crystal; space group; functional; thermoelectric power of the undoped crystal parallel to the a axis at 600 K [μV/K]
W3MoS8; P-6m2; HSE06 + SOC; -185